{"compound": "(11-20) rhombohedral PbSi7 surface", "space_group": "R3m", "system": "3.9 Å thin film", "method": "r2SCAN+SOC", "remark": "doubtful: it includes the strain energy of another functional's geometry", "E_surf [J/m2]": 0.96}
{"compound": "(11-20) trigonal InAl2N3 surface", "space_group": "P3m1", "system": "4.9 Å thin film", "method": "r2SCAN meta-GGA", "theoretical Eg (direct) [eV]": 1.140}
{"compound": "tetragonal Ga3AlAs4", "space_group": "P-4m2", "system": "Ge dopant on a Ga site (site 1 of 2), +1% (001) epitaxial strain, dopant fraction 1/12", "method": "r2SCAN+D3(BJ)-ATM", "substitutional energy [eV]": 1.58}
{"compound": "(010) orthorhombic Mg5ZnO6 surface", "space_group": "Cmmm", "system": "6.3 Å thin film", "method": "SevenNet-0 (machine-learned potential)", "E_surf [J/m2]": 0.87}
{"compound": "(010) orthorhombic ZrTiSi2 surface", "space_group": "Pmc2_1", "system": "10.3 Å thin film", "method": "BLYP", "remark": "doubtful: it includes the strain energy of another functional's geometry", "E_surf [J/m2]": 1.74}
{"compound": "B19′ NiTi", "system": "neutral Ti-site vacancy, 24-atom simulation cell, -1.5% equibiaxial strain parallel to (010)", "method": "r2SCAN meta-GGA", "electronic density of states near the Fermi level (within about 0.4 eV) [states/eV per atom]": 0.858}
{"compound": "(110) chalcopyrite CuAlS2 surface", "system": "7.6 Å thin film", "method": "HSEsol", "theoretical band-gap energy [eV]": 2.92, "experiment": "bulk CuAlS2 (chalcopyrite, I-42d): band gap 3.49 eV"}
{"compound": "YSc2N3", "space_group": "Pmmm", "system": "Se substituting for N (site 2 of 4), 1 in 12", "method": "DFT (PBEsol)", "theoretical energy of the lowest unoccupied state relative to the highest occupied state [eV]": 0.000}
{"compound": "monoclinic AlB5N6", "space_group": "Cm", "system": "Se dopant on a N site (site 2 of 6), on 1 of 18 sublattice sites", "method": "DFT-LDA", "total spin magnetic moment of the cell [Bohr magnetons]": 1, "maximum atom-resolved spin moment [Bohr magnetons]": 0.465}
{"compound": "(001) Au surface", "system": "6.1 Å thin film", "method": "RPBE", "electronic density of states near the Fermi level (within about 0.2 eV) [states/eV per atom]": 0.304}
{"compound": "(100) tetragonal K2Na3Cl5 surface", "space_group": "I4/mmm", "system": "4.2 Å thin film", "method": "r2SCAN0+D4", "theoretical Eg (direct) [eV]": 6.990}
{"compound": "monoclinic WMoS4", "space_group": "C2/m", "system": "ultrathin sheet, 2 ML", "method": "vdW-DF-cx", "ionization potential (IP) [eV]": 5.49}
{"compound": "(001) Cr3S4-type FeTi2S4 surface", "system": "10.5 Å thin film", "method": "DFT (PBEsol)", "theoretical band-gap energy [eV]": 0.00}
{"compound": "monoclinic In3Ga3Se2Te4", "space_group": "Cm", "system": "ultrathin sheet, 1L", "method": "r2SCAN+D3(BJ)", "formation energy from the elements [eV/atom]": -0.42}
{"compound": "(110) chalcopyrite AgGaS2 surface", "system": "4.1 Å thin film", "method": "r2SCAN+D4", "ionization potential (IP) [eV]": 6.53}
{"compound": "4H-SiC", "space_group": "P63mc", "method": "HSE03", "theoretical Eg (direct) [eV]": 4.167, "experiment": "SiC (cubic, F-43m): smallest direct gap 6.0 eV (300 K)"}